Computed values

Formula  Space group  Case  Theory  Calculated widest gap near the Fermi level [eV]  Calculated gap between filled and empty levels [eV]
Sc4C3  I-43d  Ge atom occupying a C lattice site, 1 of 12 replaced  MN12-SX  0.966  0.966
ordered Sn0.1Si0.4Ge0.5  Imm2  neutral antisite Sn on the Ge sublattice (site 5 of 5), 30-atom supercell  AM05  0.236  0.236